Simulation summary

compound  space group  system  method  remark  me* [m₀]
trigonal CdMg7S6Te2  P3m1  -  DFT-PBEsol  -  0.25
monoclinic Ge3N2P2  P2_1/m  -  DFT (LDA)  -  0.29
rhombohedral In2SeS  R3m  -  r2SCAN+rVV10  -  0.13
tetragonal PbZrO2Se  P4/mmm  under 15 GPa pressure  DFT-PBE  doubtful: the cell may not be fully relaxed  0.12